HSE06 run on TiCr (P63/mmc) finished: average DOS within approximately ±0.4 eV of the Fermi level = 0.999 states/eV per atom
PBEsol run on Ca4Pd2N (I4/mmm), neutral O_i center, 35-site supercell finished: average DOS within approximately ±0.4 eV of the Fermi level = 0.326 states/eV per atom
r2SCAN run on In (I4/mmm) finished: average DOS within approximately ±0.4 eV of the Fermi level = 0.397 states/eV per atom
r2SCAN run on W3Mo2Ni (010) (Amm2), 4.8 Å thick layer finished: workfunction = 4.27 eV
r2SCAN+rVV10 run on ordered CdS0.8Te0.2 (100) (I-4m2), 8.5 Å thick layer finished: E_vac − E_VBM = 5.52 eV
PET-OMAD-S (machine-learned potential) run on Ti4AuGaC2 (P-6m2), neutral V_C center, 32-atom cell, chemical potentials of the pure elements finished: defect formation energy = 2.92 eV
r2SCAN run on Ti2GaN (11-20) (R3m), 4.4 Å thick layer finished: workfunction = 3.53 eV
PBEsol run on Hf2ZrVN4 (11-20) (R3m), 6.3 Å thick layer finished: theoretical energy band gap = 0.00 eV